First-principles data

## Sr2ScLaIr in P4/mmm
hybrid DFT (HSE06) results
lowest zone-center optical phonon frequency (negative if imaginary): 56.12 cm⁻¹

## Ba2Y2LiAg3 in I4mm, -1.5% uniaxial strain along [001]
DFT-PBEsol results
lowest zone-center optical phonon frequency (negative if imaginary): 45.42 cm⁻¹